CoPt4 (I4/m), (110) surface, 4.3 Å film / HSE06 (remark: doubtful: it includes the strain energy of another functional's geometry) / surface energy per unit area 2.3 J/m2
GaCu₃Ca₂ (No. 194), (101̄0)-oriented surface, film 4.6 angstroms in thickness / r2SCAN+D3(BJ) (remark: doubtful: it includes the strain energy of another functional's geometry) / surface energy per unit area 1.0 J/m2
Pd6InBi2 (P-62m), (10-10) surface, 13.0 Å film / HSE06 (remark: doubtful: it includes the strain energy of another functional's geometry) / surface energy per unit area 1.0 J/m2
BiCuO₂ (No. 12), (010)-oriented surface, film 5.4 angstroms in thickness / AM05 (remark: doubtful: it includes the strain energy of another functional's geometry) / surface energy per unit area 0.5 J/m2
ordered HfAs₀.₅P₀.₅ (No. 160), (112̄0)-oriented surface, film 9.1 angstroms in thickness / r2SCAN+SOC (remark: doubtful: it includes the strain energy of another functional's geometry) / surface energy per unit area 1.8 J/m2
WBaO₄ (No. 11), (001)-oriented surface, film 14.6 angstroms in thickness / SOGGA (remark: doubtful: it includes the strain energy of another functional's geometry) / surface energy per unit area 0.4 J/m2
AlNb₄GeC₂ (No. 187), (112̄0)-oriented surface, film 7.9 angstroms in thickness / rev-vdW-DF2 (remark: doubtful: it includes the strain energy of another functional's geometry) / surface energy per unit area 2.7 J/m2
GaCsH₄ (No. 62), (100)-oriented surface, film 14.8 angstroms in thickness / HSE06 (remark: doubtful: the cells may differ in a second way, such as a distortion that only some of them made, so their differences needn't come from the stated change) / surface energy per unit area 0.1 J/m2
RuTi₅ (No. 194), (101̄0)-oriented surface, film 4.7 angstroms in thickness / PET-OMat-S (machine-learned potential) / surface energy per unit area 1.5 J/m2
KBiSeTe (R3m), (11-20) surface, 8.7 Å film / PBEsol / surface energy per unit area 0.3 J/m2
TaNO (C2/m), (001) surface, 6.4 Å film / PBEsol / surface energy per unit area 1.3 J/m2
MnV₂Ti₂ (No. 139), (110)-oriented surface, film 6.4 angstroms in thickness / PBEsol / surface energy per unit area 2.6 J/m2
Fe₂EuSi₂ (No. 139), (101)-oriented surface, film 7.3 angstroms in thickness / PBEsol / surface energy per unit area 2.1 J/m2
NiPd₅ (No. 123), (110)-oriented surface, film 7.7 angstroms in thickness / EAM (force field) / surface energy per unit area 1.6 J/m2
TiNiLa₂O₆ (No. 148), (112̄0)-oriented surface, film 5.6 angstroms in thickness / PBEsol (remark: not the ground state) / surface energy per unit area 1.0 J/m2
Zn₂AuMg (No. 119), (100)-oriented surface, film 12.2 angstroms in thickness / LDA (remark: doubtful: it includes the strain energy of another functional's geometry) / surface energy per unit area 1.2 J/m2